We ran r2SCAN+rVV10 on the reaction C5H7O2* + H2 → Hacac + H* at a full inhibitor layer of acetylacetone (enol) (bound by Hacac + OH* → C5H7O2* + H2O; 2.5 per nm²) on disordered RuO2/Ru(0001) with 3.8 OH nm⁻², a stand-in for ruthenium's native oxide (1.57 nm² cell) (remark: one patch of a glass that a learned potential made) and found that its dTS(H–O) of the bond formed in the reaction is 1.93 Å, its interatomic H–H distance at the TS for a bond that breaks is 0.76 Å, its smallest of the 3 scissile oxygen–ruthenium bond distances at the transition state is 2.10 Å, its longest of the 3 scissile O–Ru bond lengths in the TS geometry is 3.00 Å, its lower bound on ν_imag of the transition state is 361 cm-1 and its ΔZPE‡ relative to the separated reactants is 0.07 eV.
We ran optB88-vdW//r2SCAN+rVV10 on the reaction O-H* + MoO2Cl2 → O-MoO2Cl* + HCl at a full inhibitor layer of (dimethylamino)dimethyl(3,3,3-trifluoropropyl)silane (bound by SiMe2(C2H4CF3)(NMe2) + H* → SiC5H10F3* + C2H7N; 1.8 per nm²), less one molecule per cell, on a-Al2O3 with an OH site density of 7.2 sites/nm² (1.11 nm² cell) (remark: not checked against measurements; one patch of a glass that a learned potential made; the slab has a lower form) and found that its apparent barrier (transition state vs. separated reactants) is -0.71 eV, its transition-state energy relative to the adsorbed state is 0.81 eV, its reaction energy to the adsorbed products, relative to the separated reactants is -0.99 eV and its overall energy change of reaction from isolated reactants to isolated products is -0.81 eV.